DFT results

Sn9As6OS2 in Cm, no. 8 by r2SCAN meta-GGA => bulk modulus K 40 GPa